{"formula": "CrPtS4", "sg": "P2/m", "xc": "rev-vdW-DF2", "avg. NN distance at the S site (3 neighbors) [Å]": 2.383}
{"formula": "S2SiO6", "sg": "P21/c", "xc": "DFT-LDA", "avg. NN distance at the S site (3 neighbors) [Å]": 1.549}